Zr2TaRh (P4/mmm) was studied in r2SCAN meta-GGA, where its cell length a equals 3.297 Å and its lattice parameter c equals 6.972 Å.

Within DFT (PBEsol), As substituting for S (site 2 of 2) in a sheet of ZrS2I2 (1 in 12) is found to have a conduction band minimum below the vacuum level of 5.07 eV.

Within r2SCAN+D4, the (11-20) trigonal GaB2P2Sb surface (P3m1, #156) (7.2 Å slab) is found to have an ionisation energy of 5.06 eV.

Within DFT-LDA, a neutral sulfur interstitial (S_i) in monoclinic Zn7S4Se3 (Cm, #8) (28-atom supercell, referenced to the pure elements) (remark: doubtful: it includes the strain energy of another functional's geometry) is found to have an E_form of 1.22 eV.

Cu substituting for Mn in MoMnFeAl (P4mm) (1 in 8) was studied in MACE-MPA-0 (machine-learned potential), where its substitution energy equals 0.55 eV.

Within HSE06 hybrid DFT, the (010) monoclinic BaN3Cl surface (P2_1/m, #11) (6.7 Å slab) is found to have a calculated band gap of 5.30 eV.

Within DFT-LDA, tetragonal TiAgAl2 (P4mm, #99) is found to have an average DOS within approximately ±0.2 eV of the Fermi level of 0.526 states/eV per atom and a mean Fermi velocity ⟨vF⟩ of 3.885 10⁵ m/s.

A neutral gold vacancy (V_Au) (next to 8 Au and 4 Pd) in tetragonal PdAu6Cu (P4/mmm, #123) (32-atom supercell, referenced to the pure elements) was studied in r2SCAN meta-GGA, where its E_form equals 0.91 eV.

Within DFT (PBEsol), tetragonal PtNi3Al4 (I4/mmm, #139) is found to have an average DOS within approximately ±0.4 eV of the Fermi level of 0.438 states/eV per atom.

the (110) cubic MnAu2Zn surface (Fm-3m, #225) (8.9 Å slab) was studied in HSE06 hybrid DFT, where its magnetic moment per atom equals 1.18 μB per atom.

Within DFT (PBEsol), a neutral platinum vacancy (V_Pt) (next to 8 Al, 1 Ni, 4 Pt and 1 Ru) in tetragonal RuPt2Ni2Al5 (P4mm, #99) (40-atom supercell, referenced to the pure elements) is found to have an E_form of 1.93 eV.

the (001) orthorhombic Ti3SiC surface (Pnma, #62) (5.9 Å slab) was studied in DFT (PBEsol), where its calculated band gap equals 0.00 eV.

Within r2SCAN meta-GGA, the (11-20) hexagonal ZrAuCu surface (P-6m2, #187) (11.2 Å slab) is found to have a work function of 4.29 eV.

Within PET-OMat-S (machine-learned potential), a neutral C interstitial in ZrTaC2 (C2/m) (32-atom cell, from the pure elements) is found to have an E_form of 4.32 eV.

Within DFT-LDA, a neutral magnesium vacancy (V_Mg) in D019 Mg3Y (24-atom supercell) is found to have an average DOS within approximately ±0.4 eV of the Fermi level of 0.771 states/eV per atom.

Within rVV10, monoclinic V5Ru2 (C2/m, #12) (remark: doubtful: it includes the strain energy of another functional's geometry) is found to have a formation enthalpy of -0.28 eV atom⁻¹.

the (010) orthorhombic MnPt2Zn8 surface (Immm, #71) (10.5 Å slab) was studied in HISS (remark: not the ground state), where its calculated band gap equals 0.00 eV.

monoclinic Hf2Mo2C3 (C2/m, #12) was studied in DFT (PBEsol), where its average DOS within approximately ±0.2 eV of the Fermi level equals 0.412 states/eV per atom.

A (0001) thin film of Ag3Sn (thickness of about 7 Å, with substitution of the outermost Sn by Pb) was studied in r2SCAN+rVV10 (remark: doubtful), where its average DOS within approximately ±0.2 eV of the Fermi level equals 0.420 states/eV per atom.

Na4SiCN4 (C2/m) was studied in HSE12s (remark: doubtful), where its hole conductivity effective mass (directional harmonic mean) equals 2.099 m0.

the (110) cubic MgLa2Zn surface (Fm-3m, #225) (5.4 Å slab) was studied in PET-MAD-S 1.6 (machine-learned potential), where its surface formation energy equals 0.78 J/m2.

the (0001) trigonal Mg3Ag2Ga4Al2 surface (P-3m1, #164) (12.2 Å slab) was studied in BEEF-vdW (remark: doubtful: it includes the strain energy of another functional's geometry), where its surface formation energy equals 0.68 J/m2.

the (110) orthorhombic BeZnS2 surface (Pmn2_1, #31) (9.7 Å slab) was studied in HSE12s (remark: doubtful: it includes the strain energy of another functional's geometry), where its surface formation energy equals 1.11 J/m2.

Within DFT (PBEsol), the (10-10) trigonal SnSiGe2 surface (P-3m1, #164) (10.7-Å-thick slab passivated with hydrogen) is found to have a calculated band gap of 0.29 eV.

Au substituting for Pt in RuPtAl2 (P4/mmm) (1 in 8) was studied in optB88-vdW (remark: doubtful: it includes the strain energy of another functional's geometry), where its substitution energy equals 1.64 eV.

rhombohedral ScGa3Al3N7 (R3m, #160) was studied in DFT-LDA (remark: doubtful: it includes the strain energy of another functional's geometry), where its formation enthalpy equals -1.37 eV atom⁻¹.

Within EAM (force field), the (110) tetragonal AgCu2 surface (I4/mmm, #139) (9.6 Å slab) is found to have a surface formation energy of 1.15 J/m2.

Within SevenNet-l3i5 (machine-learned potential), substitutional zinc on the palladium site (Zn_Pd) (4-fold site) in hexagonal YPd3Al2 (P6_3/mmc, #194) (1 of 24 replaced) is found to have a substitution energy of 1.25 eV.

Within MACE-MPA-0 (machine-learned potential), the (11-20) surface of VWAl (P3m1) (4.3 Å film) is found to have a surface formation energy of 2.28 J/m2.

the (11-20) rhombohedral Co2AgAl4 surface (R3m, #160) (4.2 Å slab) was studied in WC, where its magnetic moment per atom equals 0.36 μB per atom.

monoclinic SrGaP2O8 (C2/m, #12) was studied in r2SCAN meta-GGA, where its atomic volume equals 12.7 Å³ per atom.

Within DFT (PBEsol), Sn substituting for In in SrPtIn (P31m) (1 in 9) is found to have a substitution energy of -0.28 eV.